r²SCAN+rVV10 run on amorphous SiO2 with 4.1 OH per nm², band of the antisymmetric C-H stretch of CH3 bonded to N (the lower in wavenumber of 2 such; 2 modes per cell) at the reacting site before the step (O)2Hf(NEtMe)2* + H2O → (O)2Hf(NEtMe)(OH)* + HNEtMe (earlier: Hf(NEtMe)4 binds at O-H and loses NEtMe as HNEtMe, then the grafted group loses NEtMe as HNEtMe to another O-H), 1.5 nm² cell (remark: such values missed their lab check in r2SCAN+rVV10; one small patch, and a learned potential made the glass) finished: lower end of the band's harmonic frequency range = 2980 cm⁻¹, maximum harmonic wavenumber among the band's modes = 3013 cm⁻¹, harmonic vibrational frequency for an electric field normal to the surface = 3013 cm⁻¹, ω_harm (E ∥ surface) = 2984 cm⁻¹
r²SCAN+rVV10 run on bare W(110), band of the W-F stretch of F bonded to Mo and W (mixed with the antisymmetric Mo-F stretch of F bonded to Mo and W; 3 modes per cell) at the reacting site after the step MoF6 → MoF5* + F*, 1.1 nm² cell (remark: such values missed their lab check in r2SCAN+rVV10; the product may have lower forms) finished: lower end of the band's harmonic frequency range = 328 cm⁻¹, maximum harmonic wavenumber among the band's modes = 344 cm⁻¹